First-principles data

Cu3S2 [R32, #155]
functional: DFT (LDA)
volume: 14 Å³ per atom